We ran HSE06 hybrid DFT on CoB in I41/amd (+0.5% biaxial strain in the (001) plane) and found that its density of states N(E) averaged over approximately E_F ± 0.2 eV is 0.262 states/eV per atom, its strain energy is 0.707 meV atom⁻¹ and its avg. in-plane stress (+ = tension) is 3.022 GPa. When Ti3Cr2C2N3 in I4mm is calculated with DFT (PBEsol), the density of states N(E) averaged over approximately E_F ± 0.2 eV is 0.512 states/eV per atom, the spin polarisation of the electronic states near the Fermi level is 16.15 % and the maximum site-projected spin moment is 2.302 μB. When TiBi2Sb in Cmc2_1 (in the HfBi2Sb lattice) is calculated with r2SCAN meta-GGA, the density of states N(E) averaged over approximately E_F ± 0.2 eV is 0.553 states/eV per atom, the Voigt–Reuss–Hill shear modulus is 24.35 GPa, the Young's modulus (Voigt–Reuss–Hill average) is 62.58 GPa, the isotropic Poisson ratio (VRH) is 0.285, the polycrystalline longitudinal elastic wave velocity v_l is 2.985 km/s and the polycrystalline shear wave velocity is 1.637 km/s. When MoTi2C in Cmcm is calculated with WC, the density of states N(E) averaged over approximately E_F ± 0.2 eV is 0.687 states/eV per atom. When CsRbCu4As2 in Pmm2 is calculated with r2SCAN meta-GGA, the density of states N(E) averaged over approximately E_F ± 0.2 eV is 0.134 states/eV per atom. When FeSi in P6_3/mmc (NiAs-type before relaxation) is calculated with DFT-LDA, the density of states N(E) averaged over approximately E_F ± 0.2 eV is 0.882 states/eV per atom and the average Fermi velocity is 3.341 10⁵ m/s. We ran DFT (PBEsol) on NiZn2Cu5 in Pmmm and found that its density of states N(E) averaged over approximately E_F ± 0.2 eV is 0.376 states/eV per atom. When FeNi3 (phase not stated) is measured, the ordered moment is 2.91 μB (for Fe). We ran mBEEF on FeNi3 in I4/mmm and found that its density of states N(E) averaged over approximately E_F ± 0.2 eV is 0.780 states/eV per atom, its average Fermi velocity is 2.972 10⁵ m/s, its spin polarisation of the electronic states near the Fermi level is -65.40 % and its maximum site-projected spin moment is 3.072 μB. We ran r2SCAN meta-GGA on CuNi3Sn3 in Cm (in the AuNi3Sn3 lattice) and found that its density of states N(E) averaged over approximately E_F ± 0.2 eV is 0.469 states/eV per atom. When YGe2 in P6/mmm is calculated with r2SCAN meta-GGA, the density of states N(E) averaged over approximately E_F ± 0.2 eV is 0.447 states/eV per atom and the average Fermi velocity is 7.440 10⁵ m/s. When SnGeS3 in P-31m is calculated with rev-vdW-DF2, the density of states N(E) averaged over approximately E_F ± 0.2 eV is 0.455 states/eV per atom. We ran DFT-LDA on Hf2FeIn in P4/mmm and found that its density of states N(E) averaged over approximately E_F ± 0.2 eV is 0.934 states/eV per atom, its average Fermi velocity is 2.640 10⁵ m/s and its maximum site-projected spin moment is 0.000 μB. We ran DFT-LDA on Pd2Cu3In2 in C2/m (in the Pd2Au3In2 lattice) and found that its density of states N(E) averaged over approximately E_F ± 0.2 eV is 0.329 states/eV per atom. We ran DFT (PBEsol) on InAlAsSb in P2_1/m and found that its density of states N(E) averaged over approximately E_F ± 0.2 eV is 0.365 states/eV per atom. We ran r2SCAN meta-GGA on Er2NO in R-3m (remark: not the ground state) and found that its density of states N(E) averaged over approximately E_F ± 0.2 eV is 0.804 states/eV per atom, its average Fermi velocity is 2.357 10⁵ m/s, its spin polarisation of the electronic states near the Fermi level is -79.60 % and its maximum site-projected spin moment is 2.773 μB. When CaZnSi in P63/mmc (-2.25% biaxial strain in the (0001) plane) is calculated with LAK, the density of states N(E) averaged over approximately E_F ± 0.2 eV is 0.219 states/eV per atom. We ran r2SCAN meta-GGA on PuRh3 in Pm-3m (remark: doubtful) and found that its density of states N(E) averaged over approximately E_F ± 0.2 eV is 2.516 states/eV per atom. We ran r2SCAN meta-GGA on Pd3InSnBi in R3 (remark: doubtful) and found that its density of states N(E) averaged over approximately E_F ± 0.2 eV is 0.368 states/eV per atom. We ran WC on HfFeAl5 in P4/mmm (at a pressure of 5 GPa) and found that its density of states N(E) averaged over approximately E_F ± 0.2 eV is 0.375 states/eV per atom. We ran DFT-LDA on SrIn2 in P6/mmm (remark: doubtful) and found that its density of states N(E) averaged over approximately E_F ± 0.2 eV is 0.466 states/eV per atom. When NbCoCu4 in F-43m (in the NbIrCu4 lattice) is calculated with r2SCAN meta-GGA, the density of states N(E) averaged over approximately E_F ± 0.2 eV is 0.593 states/eV per atom, the spin polarisation of the electronic states near the Fermi level is 0.77 %, the Voigt–Reuss–Hill shear modulus is 75.18 GPa, the Young's modulus (Voigt–Reuss–Hill average) is 195.5 GPa, the elastic modulus C11 is 264.4 GPa and the elastic modulus C12 is 112.2 GPa. We ran DFT (PBEsol) on Sr3Al2Ge2 in Immm and found that its density of states N(E) averaged over approximately E_F ± 0.2 eV is 0.296 states/eV per atom. When BaSrScTiO6 in F-43m is calculated with TASK, the density of states N(E) averaged over approximately E_F ± 0.2 eV is 0.618 states/eV per atom. We ran r2SCAN meta-GGA on Mo5Pd in Cmmm and found that its density of states N(E) averaged over approximately E_F ± 0.2 eV is 0.867 states/eV per atom. When Co4PtNi3 in C2/m is calculated with DFT-LDA, the density of states N(E) averaged over approximately E_F ± 0.2 eV is 1.214 states/eV per atom, the spin polarisation of the electronic states near the Fermi level is -67.85 % and the maximum site-projected spin moment is 1.667 μB. When AgTeS2 in Pmn2_1 (at a pressure of 4 GPa) is calculated with vdW-DF-C09, the density of states N(E) averaged over approximately E_F ± 0.2 eV is 0.248 states/eV per atom. When Pt2TaS6 in C2/m (in the Zr2TaS6 lattice) is calculated with DFT-LDA, the density of states N(E) averaged over approximately E_F ± 0.2 eV is 0.554 states/eV per atom. We ran DFT-LDA on WPt3 in P6_3/mmc (in the WRh3 lattice) and found that its density of states N(E) averaged over approximately E_F ± 0.2 eV is 0.610 states/eV per atom. We ran r2SCAN meta-GGA on La2OsRhSi4 in Amm2 and found that its density of states N(E) averaged over approximately E_F ± 0.2 eV is 0.404 states/eV per atom. We ran SCAN+rVV10 on Pd2Cd in P63/mmc and found that its density of states N(E) averaged over approximately E_F ± 0.2 eV is 0.313 states/eV per atom. We ran r2SCAN meta-GGA on Pt3PdNi4 in Pmm2 and found that its density of states N(E) averaged over approximately E_F ± 0.2 eV is 1.081 states/eV per atom, its spin polarisation of the electronic states near the Fermi level is -63.06 % and its maximum site-projected spin moment is 0.961 μB. When Y3PdIn5 in P-62m ([1-100] axis strained uniaxially by +1.5%) is calculated with DFT (PBEsol), the density of states N(E) averaged over approximately E_F ± 0.2 eV is 0.321 states/eV per atom, the strain energy is 1.644 meV atom⁻¹ and the uniaxial stress (tension positive) is 1.489 GPa.